{"formula": "Li2AcBS4", "sg": "I-42m", "case": "(100) surface, 9.5 Å film", "xc": "PBEsol", "E_surf [J/m2]": 0.75}
{"formula": "Ni6CoFe3", "sg": "P21/m, #11", "case": "(010) facet, 8.0 Å slab", "xc": "r2SCAN", "work function φ [eV]": 4.93}
{"formula": "L12 Tl3Yb", "xc": "PBEsol", "remark": "doubtful: two programs disagree under PBEsol", "density of states N(E) averaged over approximately E_F ± 0.2 eV [states/eV per atom]": 0.519, "⟨v_F⟩ [10⁵ m/s]": 9.498}
{"formula": "Al8CuRh2", "sg": "C2/m, #12", "xc": "r²SCAN+SOC", "density of states N(E) averaged over approximately E_F ± 0.4 eV [states/eV per atom]": 0.279}
{"formula": "ZrFe6Ge6", "sg": "P6/mmm", "case": "(10-11) surface, 7.6 Å film", "xc": "PET-OMat-S (machine-learned potential)", "remark": "not the ground state", "E_surf [J/m2]": 1.34}
{"formula": "Al3Zr12Mg", "sg": "P4/mmm, #123", "case": "point defect Ni_Al (site 2 of 2), 1-in-6 replacement", "xc": "PBEsol", "substitution energy [eV]": 1.42}
{"formula": "Hf2TiS5Se", "case": "Sb substituting for Hf (next to 6 S) in a sheet, 25% Sb", "xc": "HSE06", "remark": "doubtful: the k-mesh, or the interpolation on it, may be too coarse", "work function φ [eV]": 6.02}
{"formula": "GaAlS3", "sg": "Cmc21", "case": "sheet, 2 layers", "xc": "HSEsol", "conduction-band effective mass [m_0]": 0.32}